r2SCAN meta-GGA run on KSnO2 [No. 2] finished: NN Sn–O separation = 2.04 Å, NN K–O separation = 2.61 Å
r2SCAN+rVV10 run on K2OsI2Cl4 [No. 12] finished: NN Os–Cl separation = 2.34 Å, NN Os–I separation = 2.70 Å, NN K–Cl separation = 3.23 Å